First-principles data

At the ωB97M-V//ωB97X-D3(BJ) level, the gas-phase dissociative ionization e⁻ + Cu(acac)(py) → Cu(py)⁺ + acac + 2 e⁻ (acac: acetylacetonato, py: pyridine) (remark: not checked against measurements) shows a thermochemical threshold Eth(0 K) of 9.45 eV.
According to r²SCAN, the Sc_Ga defect in gallium phosphide (charge-state-specific ground-state geometry) (remark: not checked against measurements) has a diagonal component of the isotropic elastic dipole tensor, P11 = P22 = P33 (charge state 0, positive for lattice expansion) of 6.4 eV.
At the r²SCAN level, an O atom (bonded to 1 Ga and 2 Zn; 2.95 Å from the defect) at an O vacancy (charge +2; the missing O was bonded to 4 Zn; nearest metals Zn at 2.1 Å, Zn at 2.4 Å, Zn at 2.5 Å, Zn at 2.5 Å and Zn at 3.0 Å) in amorphous Ga-Zn oxide (Ga:Zn = 1:5) (remark: such values missed their lab check; a learned potential made the glass) shows a C_Q (e²qQ/h) of ¹⁷O of 4.94 MHz and an EFG asymmetry parameter η of 0.60.
According to r²SCAN, an O atom (bonded to 3 Ga; 3.41 Å from the defect) at interstitial H (charge -1; as H on metal; nearest metals Zn at 1.6 Å, Zn at 1.7 Å, Zn at 2.8 Å, Ga at 3.0 Å and Zn at 3.1 Å) in amorphous gallium zinc oxide with an atomic Ga:Zn ratio of 2:1 (remark: such values missed their lab check; a learned potential made the glass; usually not the lowest form at this charge) has a C_Q (e²qQ/h) of ¹⁷O of 5.20 MHz and an EFG asymmetry parameter η of 0.44.
At the r2SCAN-D4//ωB97X-D3(BJ) level, the gas-phase dissociative ionization e⁻ + NbCl5(SMe2) → NbCl5 + Me2S⁺ + 2 e⁻ (remark: not checked against measurements) shows a thermochemical threshold Eth(0 K) of 9.21 eV.
According to RPBE//rev-vdW-DF2, SiH2I2 on Si-precovered (8.9 nm⁻²), Si-terminated Mo3Si(110) (1.35 nm² surface supercell) (remark: the same calculation in rev-vdW-DF2 missed its lab check on clean surfaces; an adsorbed state may be short-lived; it may split as it lands; it binds differently on the clean surface) has an adsorption energy difference from the bare surface (positive if weaker) of 1.17 eV.
At the LC-ωPBE-D3(BJ)/SMD//B3LYP-D4 level, the aqueous-phase reaction of HF2⁻/NH4⁺ with the low-k OSG model cluster Si(OSiH3)2(CH3)–OSiH3 that breaks the Si–O bond (associative route in 1 M pre-associated etchant with 3 extra explicit solvent waters, an alternative to the lowest-lying route located) (remark: this method missed its lab check) shows a maximum Gibbs energy rise from the reactants or any minimum to a later transition state at 25 °C of 68.3 kJ/mol.
At the binary-encounter-Bethe (BEB) theory on G0W0 levels//ωB97X-D3(BJ) level, gaseous TaHF (name: fluorohydridotantalum) (remark: not checked against measurements; a ground state's spin is unsure) shows a Maxwellian EII rate coefficient at kT_e = 2 eV of 7.3e-16 m³/s, a Maxwellian EII rate coefficient at kT_e = 3 eV of 4e-15 m³/s, a Maxwellian EII rate coefficient at kT_e = 5 eV of 1.8e-14 m³/s and a Maxwellian EII rate coefficient at kT_e = 10 eV of 7e-14 m³/s.